First-principles data

At the PBEsol level, a sheet of Mo2S5TeW in Cm, monoclinic (N = 3 layers) (remark: doubtful) shows a conduction band minimum below the vacuum level of 3.71 eV.
According to HSE06, the ordered Ga0.8Al0.2As(1 0 0) surface in I-4, tetragonal (slab thickness = 18.0 Å) has a conduction band minimum below the vacuum level of 3.40 eV.
According to HSE06, the ClF2GeK(0 1 0) surface in P2_1/m, monoclinic (slab thickness = 11.7 Å) has a conduction band minimum below the vacuum level of 1.99 eV.
At the HISS level, the ordered PbSe0.5Te0.5(0 1 0) surface in C2/m, monoclinic (slab thickness = 17.8 Å) shows a conduction band minimum below the vacuum level of 3.81 eV.
At the r2SCAN level, a (100) film of CsHSe (thickness: approx. 10 Å, indexing: ordered cell, substitution: Tl for outermost Cs) shows a conduction band minimum below the vacuum level of 2.55 eV.
According to PBEsol, a (0 1 0)-oriented surface of disilver selenide (Ag2Se) in Pnma, orthorhombic (slab thickness = 4.8 Å) has a conduction band minimum below the vacuum level of 3.67 eV.
At the MS2 level, a (010) film of CKNS (thickness ≈ 13 Å, O substituted for the outermost S) shows a conduction band minimum below the vacuum level of 1.02 eV.
According to HSE06, the Se2TeZn3(10-10) surface in P6_3mc, hexagonal (slab thickness = 10.6 Å) has a conduction band minimum below the vacuum level of 3.49 eV.
In the lab, AgCl (Fm-3m) shows an electron affinity of 3 eV. According to PBEsol, the B1 silver monochloride(0 0 1) surface (slab thickness = 10.9 Å) has a conduction band minimum below the vacuum level of 4.52 eV.
At the LAK level, the AlGeO3(10-10) surface in P-31m, trigonal (slab thickness = 16.8 Å) shows a conduction band minimum below the vacuum level of 2.97 eV.
According to PBEsol+D3(BJ), a sheet of ClSbSe in C2/m, monoclinic (N = 2 layers) has a conduction band minimum below the vacuum level of 4.93 eV.
According to HSE06, the α-sodium monouranate(1 0 0) surface (slab thickness = 5.7 Å) has a conduction band minimum below the vacuum level of 2.38 eV.
At the HISS level, the CdKSnTe4Tl(0 1 0) surface in I222, orthorhombic (slab thickness = 16.8 Å) shows a conduction band minimum below the vacuum level of 4.09 eV.
At the HSE06 level, the (110) surface of ZrPbO4 in I41md (4.9 Å film) shows a conduction band minimum below the vacuum level of 5.91 eV.
According to r2SCAN, the barite-type ClO4Tl(1 0 0) surface (slab thickness = 9.3 Å) has a conduction band minimum below the vacuum level of 2.05 eV.
According to MS1, the HgSeTeZn(11-20) surface in P3m1, trigonal (slab thickness = 10.7 Å) has a conduction band minimum below the vacuum level of 4.27 eV.
According to rev-vdW-DF2, a sheet of BiSb3Te6 in Pm, monoclinic (N = 2 layers) has a conduction band minimum below the vacuum level of 4.60 eV.
At the PBEsol level, the (001) surface of PbTe2 in Pa-3 (7.6 Å film) shows a conduction band minimum below the vacuum level of 3.59 eV.
At the r2SCAN level, a sheet of AsBiSe3 in R3m, rhombohedral (N = 2 layers) shows a conduction band minimum below the vacuum level of 4.97 eV.
At the r2SCAN level, the rosiaite-type manganese(II) antimonate(11-20) surface (slab thickness = 10.4 Å) shows a conduction band minimum below the vacuum level of 5.86 eV.
At the HSE06 level, the AgAl2CuS4(1 0 0) surface in I-42m, tetragonal (slab thickness = 10.6 Å) shows a conduction band minimum below the vacuum level of 4.87 eV.
At the PBEsol level, the (001) surface of PdSnS in P213 (12.2 Å film) shows a conduction band minimum below the vacuum level of 4.77 eV.
At the PBEsol level, a (100) film of AgGaS4Zn2 (~11 Å thick ({110} of the parent tetragonal lattice)) shows a conduction band minimum below the vacuum level of 4.73 eV.
According to r2SCAN+D3(BJ), the Br2Cl4Rb2Ti(1 0 0) surface in I4/mmm, tetragonal (slab thickness = 10.7 Å) has a conduction band minimum below the vacuum level of 4.91 eV.
At the PBEsol level, a sheet of In2Po5 shows a conduction band minimum below the vacuum level of 3.90 eV.
According to WC, the La2MgO4(1 1 0) surface in Cmce, orthorhombic (slab thickness = 5.0 Å) has a conduction band minimum below the vacuum level of 0.72 eV.
At the HISS level, the (010) surface of Al5NAs4 in Cm (5.8 Å film) shows a conduction band minimum below the vacuum level of 4.59 eV.
At the r2SCAN level, the Hg2MgTe5Zn2(1 0 0) surface in Imm2, orthorhombic (slab thickness = 8.9 Å) shows a conduction band minimum below the vacuum level of 4.02 eV.
At the HISS level, the SSe2Sr3(11-20) surface in P-3m1, trigonal (slab thickness = 6.5 Å) shows a conduction band minimum below the vacuum level of 2.21 eV.
According to r2SCAN+SOC, the Ag2As2CaLi2(10-11) surface in R-3m, rhombohedral (slab thickness = 7.5 Å) has a conduction band minimum below the vacuum level of 3.07 eV.
At the HISS+SOC level, the BeBr3Tl(0 0 1) surface in C2/m, monoclinic (slab thickness = 16.3 Å) shows a conduction band minimum below the vacuum level of 3.00 eV.
At the r2SCAN level, the ordered Cd0.4Zn0.6Se(11-20) surface in R3m, rhombohedral (slab thickness = 8.2 Å) shows a conduction band minimum below the vacuum level of 3.91 eV.